DFT results

| compound | space group | case | functional | remark | result |
|---|---|---|---|---|---|
| fcc Cu | - | carbon diffusing interstitially | DFT-r2SCAN | - | barrier to long-range migration in three dimensions 1.12 eV |
| c-Si | - | complex formed by a substitutional indium atom and a substitutional nitrogen atom (In_{Si}–N_{Si}) | DFT-HSE06 | at or just beyond a band edge in HSE06 | acceptor ionization energy (0/-1) 1.24 eV; transition level ε(0/-1) measured down from the CBM -0.10 eV |
| scheelite LuNbO₄ | - | magnesium replacing lutetium (Mg_{Lu}) | r2SCAN with HSE06 band edges | - | transition level ε(+1/-1) measured from the VBM 1.06 eV; transition level ε(+1/-1) measured down from the CBM 4.29 eV |
| monoclinic O2 Sc1 Se1 Y1 | P2₁/m | hydrogen interstitial (Hᵢ) | DFT-HSE06 | - | transition level ε(+1/-1) measured from the VBM 1.78 eV; transition level ε(+1/-1) measured down from the CBM 1.47 eV |
| triclinic Cl8 Fe7 O18 Sb10 | P1̄ | - | DFT-HSE06 | - | calculated single-layer band gap 2.43 eV |
| wurtsalt ZnZrN₂ | - | zinc-on-nitrogen antisite (Zn_{N}), crystallographic site 1c: x/a = 2/3, y/b = 1/3, z/c = 0.19 | DFT-HSE06 | - | transition level ε(-1/-2) measured from the VBM 2.72 eV; transition level ε(-1/-2) measured down from the CBM 0.49 eV; transition level ε(-2/-3) measured from the VBM 3.00 eV; transition level ε(-2/-3) measured down from the CBM 0.21 eV |
| HfTi4Bi4 | I4/m | (100) surface, ending in Bi over Ti | DFT-r2SCAN | - | magnetization integrated within the sphere around each topmost Ti atom 0.59 Bohr magnetons; magnetization integrated within the sphere around each topmost Hf atom 0.29 Bohr magnetons |
| orthorhombic S3 Y2 | Pnma | hafnium replacing yttrium (Hf_{Y}), 4c position, (x, y, z) = (0.01, 0.25, 0.19), growth chemical potentials minimizing the defect's E_form | r2SCAN with HSE06 band edges | - | E_form at the VBM (q = +1) -1.35 eV; E_form at the VBM (q = 0) 0.08 eV |
| monoclinic Cu3 O1 P1 Se3 | Cm | magnesium replacing copper (Mg_{Cu}), site 4b, x/a = 0.17, y/b = 0.28, z/c = 0.59 | r2SCAN with HSE06 band edges | - | transition level ε(+1/-1) measured from the VBM 0.83 eV; transition level ε(+1/-1) measured down from the CBM 0.44 eV |
| tetragonal Mg1 N2 Zr1 | I4₁/amd | neutral nitrogen vacancy (V_{N}), in the nitrogen-rich limit | DFT-r2SCAN | - | formation energy of the unrelaxed defect 3.81 eV |
| trigonal Ba1 Cu2 Ge1 S4(101̄2) surface | P3₁21 | terminated by CuS₂ over Ge, from the bulk band edges | DFT-HSE06 | - | VBM depth below vacuum 5.48 eV |
| tetragonal Ge1 In4 Sb2 Te1 | I4̄2m | neutral indium vacancy (V_{In}), in the indium-rich limit | r2SCAN+rVV10 | - | formation energy of the unrelaxed defect 3.13 eV |
| monoclinic Ir1 Te4 W1 | Cm | - | r2SCAN+rVV10 | - | heat of formation -0.14 eV/atom |
| tetragonal Ag1 Ga1 Ge1 Se4(110) surface | I4̄ | terminated by a half-occupied layer of Se over Ge, from the bulk band edges | DFT-HSE06 | - | electron affinity 4.05 eV |
| α-quartz SiO₂ | - | complex formed by gallium replacing silicon and the sodium interstitial (Ga_{Si}–Naᵢ) | DFT-r2SCAN | - | transition level ε(+1/0) measured from the VBM -0.08 eV |
| rhombohedral B12 Br12 Cs2 | R3̄ | - | r2SCAN+rVV10 | - | layer strain upon isolation from the bulk 0.5 %; stacking period per layer in the parent crystal 7.61 Å; shortest interlayer contact distance d_min 3.96 Å |
| hexagonal Al1 Ti3 | P6₃/mmc | titanium vacancy diffusion, path: the easiest | r2SCAN on a learned potential's paths | - | activation barrier for hopping 1.24 eV |
| NaBS2 | R-3c | (0001) surface, ending in NaBS2 over NaBS2 | DFT-r2SCAN | - | direction-averaged surface stress (tensile positive) -0.2 N/m |
| monoclinic Co2 K6 O7(102̄) surface | P2₁/c | terminated by O over K | r2SCAN+U | - | magnetization integrated within the sphere around each topmost O atom 0.46 Bohr magnetons; magnetization integrated within the sphere around each topmost Co atom 2.89 Bohr magnetons |
| LiCdI3 | C2/m | - | r2SCAN+rVV10 | - | volume 36.6 Å^3/atom |
| monoclinic Ba3 Mn1 O9 Sb2(110) surface | C2/c | terminated by a half-occupied layer of Ba₂Mn₂ over O | r2SCAN+U | - | empty surface state depth below E_C 0.65 eV; direction-averaged surface stress (tensile positive) -0.1 N/m |
| orthorhombic Au1 Ba1 La1 Te3(001) surface | Cmcm | terminated by a half-occupied layer of BaAuTe over Te | r2SCAN+rVV10 | - | E − E_VBM of occupied surface states 0.26 eV; direction-averaged surface stress (tensile positive) -0.1 N/m |
| orthorhombic Ba1 S3 Te1 | Pnma | native sulfur interstitial (Sᵢ), optimal growth conditions for forming the defect | r2SCAN+rVV10 with HSE06 band edges | further charges may be stable | E_form at the VBM (q = +2) -0.46 eV; E_form at the VBM (q = +1) 0.37 eV; E_form at the VBM (q = 0) 0.89 eV; E_form at the VBM (q = -1) 2.89 eV; E_form at the VBM (q = -2) 4.96 eV |
| η-carbide-type Ti₃Cu₃O | - | neutral copper vacancy (V_{Cu}), 16c site (0, 0, 0), under Cu-rich conditions | DFT-r2SCAN | - | E_f 1.49 eV |
| Ag2InGaO4 | P-3m1 | (01-11) surface, ending in half a plane of Ga over O, from the bulk band edges | DFT-HSE06 | - | electron affinity 4.00 eV |
| tetragonal As1 Si1 Ta1 | P4/nmm | dilute P impurity | DFT-r2SCAN | it replaces As; with a chemical potential of -0.48 eV for the replaced atom | enthalpy of dissolution of the solute from its elemental form -0.73 eV |
| monoclinic HfO2 | P21/c | Lu on Hf's site next to Y on Hf's site | DFT-r2SCAN | - | lowest obtained energy ΔE_min at 4.54 Å defect spacing and charge -2, measured from the closest-pair configuration -0.06 eV |
| triclinic F4 Fe1 Sn1(101) surface | P1̄ | terminated by F over Fe, from the bulk band edges | DFT-HSE06 | - | electron affinity 2.52 eV |
| monoclinic As2 Rh1 | P2₁/c | silicon replacing arsenic (Si_{As}), 4e site at (0.16, 0.13, 0.82), most favorable growth conditions for the defect | r2SCAN with HSE06 band edges | - | E_form at the VBM (q = 0) 0.92 eV; E_form at the VBM (q = -1) 0.93 eV |
| cubic Bi1 Rh1 Se1 | P2₁3 | oxygen replacing selenium (O_{Se}), optimal growth conditions for forming the defect | r2SCAN with HSE06 band edges | - | formation energy for E_F in the middle of the band gap 1.53 eV |
| rhombohedral F6 Ni1 Pt1(101̄4) surface | R3̄ | terminated by a half-occupied layer of F over a half-occupied layer of F and NiPtF₂, from the bulk band edges | r2SCAN+U | - | VBM depth below vacuum 9.21 eV |
| La2OSeF2 | R-3m | Br on Se's site, in the growth that favours it most | r2SCAN with HSE06 band edges | further charges may be stable | E_form at the VBM (q = +1) -2.28 eV |